DFT results

Within DFT (r2SCAN), TaNb$_4$Ge$_3$ (space group No. 140) is found to have an atomic volume of 16.7 Å^3/atom. ScNiP (space group Pnma) was studied in DFT (r2SCAN), where its atomic volume equals 13.9 Å^3/atom.